HISS run on N on O's site with added H near the interface of amorphous Al2O3 on amorphous InGaZnO4, 2.7 Å into the amorphous Al2O3 from interface 1 (remark: one site in one model; includes a wider rearrangement of the stack; an unsure charge correction; the passivant doesn't stay bonded at the defect; its depth differs with its charge; not checked against measurements) finished: energy change on passivation, atoms exchanged with H2 molecules, Fermi level at midgap of amorphous InGaZnO4 (negative if exothermic) = -1.80 eV
HSE06 run on V_SiH_2 near the interface of amorphous SiO2 on amorphous InGaZnO4, a-SiO2 side of interface 1, d = 1.8 Å (remark: one site in one model; includes a wider rearrangement of the stack; not checked against measurements) finished: energy change on passivation, atoms exchanged with H2 molecules, Fermi level at midgap of amorphous InGaZnO4 (negative if exothermic) = -4.58 eV
HSE06 run on •N≡Al2Ga dangling bond with an added H, near the interface of Si3N4 on polar-face Al0.25Ga0.75N, at a depth of 1.0 Å in Al0.25Ga0.75N, measured from interface 2 between its N face (000-1) and Si3N4 (remark: one site in one model; a lower structure may be missing; not checked against measurements) finished: energy change upon passivation, with atoms supplied by or released as H2 molecules and the Fermi energy at the center of the Al0.25Ga0.75N bandgap (negative when exothermic) = -2.15 eV
HISS run on oxygen vacancy with added hydrogen near the interface between HfSiO4 and (001) silicon, d = 0.4 Å from interface 1 (upper Si(001)/a-HfSiO4 interface) into amorphous HfSiO4 (remark: one site in one model; not checked against measurements) finished: passivation energy relative to H2 molecules (negative if exothermic) with the Fermi level at Si midgap = -0.46 eV